Computed values

GaN(0001) with 7.6 × 10¹⁴ HCl/cm² adsorbed on an initial termination of 75% Ga–OH and 25% Ga–H2O, periodic surface cell, 1.05 nm² in area by HSE06//r2SCAN+rVV10 (remark: a rebuilt layer, which a real surface needn't reach; the polar slab has an unscreened field; the starting surface has a lower form) → valence-band maximum (VBM) of the upper half-slab on the absolute vacuum scale -8.28 eV, lowest unoccupied eigenvalue of the upper half of the slab, aligned to the vacuum level -4.22 eV